DFT results

A surface Ge atom (bonded to 3 Ge, and to Cl of the adsorbate; 0.6 Å below the adsorbate-free surface's top heavy atom) beside intact adsorbed TiCl4 on clean Ge(100)-p(2×2) surface with asymmetric dimers (coverage 0.78 per nm²) was studied in r2SCAN+rVV10, where its Ge-Ge bond length (min) equals 2.47 Å, its longest Ge–Ge bond length equals 2.59 Å and its germanium–chlorine bond distance to the adsorbate equals 2.44 Å.